compound; system; theory; remark; result
elementary step N₂H₄* → NH₂NH* + H* on CH₂CHCH₂-covered Mo(321) with 2.7 preadsorbed CH₂CHCH₂ per nm²; 1.11 nm² of surface per periodic cell; r2SCAN+rVV10//rev-vdW-DF2; "the same calculation in rev-vdW-DF2 missed its lab check on clean surfaces' barriers; the layer rearranges into a higher form than its reference, and a lower one may exist"; activation barrier from the adsorbed reactant 0.45 eV
CH₃OH* → CH₃* + OH* on CO-precovered Ru(0001) (5.9 CO/nm²); 1.02 nm² of surface per periodic cell; RPBE//rev-vdW-DF2; -; "activation barrier from the adsorbed reactant 1.96 eV; reverse activation barrier from the separately adsorbed products 2.34 eV; energy of the transition state relative to the gas-phase reactant 1.90 eV; energy of the transition state less that on the clean surface, both relative to the gas 0.20 eV"
reaction Rh(C2H4)2(Cp)* → Rh(C2H4)(Cp)* + C2H4* on Rh(211) precovered with 1.7 (Cp) per nm²; 1.78 nm² of surface per periodic cell; RPBE//rev-vdW-DF2; "the layer rearranges into a higher form than its reference, and a lower one may exist; an adsorbate's ring lies on the surface, and has nearly left its metal; an adsorbed state may be short-lived; the search may have missed a lower arrangement of the layer; the reactant is unbound in this method, so this means little"; activation barrier from the adsorbed reactant 0.02 eV
reaction Ni(CH2CHCH2)* → Ni* + CH2CHCH2* on Ni/Si-terminated NiSi(010) (axes b < a < c); -; RPBE//rev-vdW-DF2; only an estimate, as no saddle converged; activation barrier from the adsorbed reactant 0.65 eV
NiCl₂* → NiCl* + Cl* on H-precovered Al/Ni-terminated NiAl(110) (12.8 H/nm²); 0.94 nm² of surface per periodic cell; RPBE//rev-vdW-DF2; "the layer rearranges into a higher form than its reference, and a lower one may exist; the barrier may be too high, as the path starts above the reactants' lowest state; the saddle has no imaginary mode on a rigid slab"; activation barrier from the adsorbed reactant 0.39 eV
the reaction Ni(tmeda)Cl2* → Ni(tmeda)Cl* + Cl* on Al-terminated Ni2Al3(10-11); tmeda: tetramethylethylenediamine; optB88-vdW//rev-vdW-DF2; "the same calculation in rev-vdW-DF2 missed its lab check; it probably has a faster way to split"; "activation barrier from the adsorbed reactant 0.01 eV; energy of the transition state relative to the gas-phase reactant -5.02 eV"
the reaction cyclo[CCCH2CH2CCCHCH]* → cyclo[CCCH2CHCCCHCH]* + H* on Ir(100); -; RPBE//rev-vdW-DF2; -; activation barrier from the adsorbed reactant 1.05 eV
SiCl₂(a) → SiCl(a) + Cl(a) on Si-terminated Mo₃Si(110) predosed to a coverage of 14.8 F atoms/nm²; 1.35 nm² of surface per periodic cell; r2SCAN+rVV10//rev-vdW-DF2; "the same calculation in rev-vdW-DF2 missed its lab check on clean surfaces' barriers; the surface itself rearranges; the layer rearranges into a lower form than its reference; the layer has a lower arrangement that the search missed; the barrier may be too high, as the path starts above the reactants' lowest state; counts from the reactant's rearranged layer; the top may be too high, as its layer is in a higher form than the reactant's; may include a further rebuilding of the surface; only an estimate, as no saddle converged"; activation barrier from the adsorbed reactant 1.08 eV
reaction SiCl₄* → SiCl₃* + Cl* on Ru/Si-terminated CsCl-type RuSi(110) with 16.5 Ru per nm² preadsorbed; 0.97 nm² of surface per periodic cell; RPBE//rev-vdW-DF2; "the program warned about an electronic state; the saddle is mainly another motion than the bond's breaking; DFT didn't follow the whole path; further bonds break past the saddle; the reactant is unbound in this method, so this means little"; activation barrier from the adsorbed reactant 0.15 eV
the reaction SiCl3N(C(CH3)(NCH3))(CH3)* → SiCl2N(C(CH3)(NCH3))(CH3)* + Cl* on Co/Si-terminated CoSi2(110); -; rev-vdW-DF2; "this method missed its lab check; a lower, chelated state may have been missed; the saddle is mainly another motion than the bond's breaking"; activation barrier from the adsorbed reactant 0.40 eV
reaction Ti(N(CH3)2)2Cl2* → Ti(N(CH3)2)2Cl* + Cl* on Si-terminated C54-TiSi2(111) precovered with 17.6 Ti per nm²; 1.36 nm² of surface per periodic cell; RPBE//rev-vdW-DF2; "the program warned about an electronic state; an adsorbed state may be short-lived; it may split as it lands"; activation barrier from the adsorbed reactant 0.11 eV
elementary step SiH₂I₂* → SiH₂I* + I* on the I-precovered (6.5 per nm²) Si-terminated TaSi₂(10-12) surface; 1.53 nm² of surface per periodic cell; rev-vdW-DF2; "this method missed its lab check on clean surfaces' barriers; the surface itself rearranges; an adsorbed state may be short-lived; it may split as it lands; the barrier may be far too high, as the path may not begin at the reactant's lowest pose; the layer rearranges into a higher form than its reference, and a lower one may exist; the search may have missed a lower arrangement of the layer"; activation barrier from the adsorbed reactant 2.25 eV
CH₂C(CH₂)N* dissociation into CH₂CN* and CH₂* on the Hf/N-terminated HfN(100) surface; -; optB88-vdW//rev-vdW-DF2; the same calculation in rev-vdW-DF2 missed its lab check; activation barrier from the adsorbed reactant 1.41 eV
the reaction Cu(P(CH3)3)(Cp)* → Cu(cyclo[CCHCHCHCH])(P(CH3)3)* + H* on Al-terminated θ-CuAl2(001) precovered with 6.0 C2H5 per nm²; 1.83 nm² cell; RPBE//rev-vdW-DF2; "the surface itself rearranges; it may split as it lands; the barrier may be too high, as the path starts above the reactants' lowest state; the layer rearranges into a higher form than its reference, and a lower one may exist; the search may have missed a lower arrangement of the layer; the reactant is unbound in this method, so this means little"; activation barrier from the adsorbed reactant 4.01 eV
the reaction SiH3Cl* → SiH3* + Cl* on Si-terminated tetragonal MoSi2(112) precovered with 8.1 Cl per nm²; 1.24 nm² cell; RPBE//rev-vdW-DF2; "the surface itself rearranges; the layer has a lower arrangement that the search missed; may include a further rebuilding of the surface; the reactant is unbound in this method, so this means little"; activation barrier from the adsorbed reactant 3.22 eV
surface reaction SiI₃N(CH₃)₂(a) → SiI₂N(CH₃)₂(a) + I(a) on the Si termination of HfSi(210) (unit cell axes b < c < a); -; optB88-vdW//rev-vdW-DF2; "the same calculation in rev-vdW-DF2 missed its lab check; an adsorbate has partly split; it probably has a faster way to split; further bonds break past the saddle"; activation barrier from the adsorbed reactant 0.11 eV